DFT results

crystal & space group & method & result \\
\hline
K$_3$YU$_2$O$_9$ & P$\bar{3}$m1, No. 164 & r2SCAN meta-GGA & average Bader volume of K 18.4 Å^3; average Bader volume of Y 12.5 Å^3; average Bader volume of U 14.2 Å^3; average Bader volume of O 15.6 Å^3 \\
ZrVAl & Amm2, No. 38 & r2SCAN meta-GGA & average Bader volume of Zr 16.9 Å^3; average Bader volume of V 17.0 Å^3; average Bader volume of Al 19.0 Å^3 \\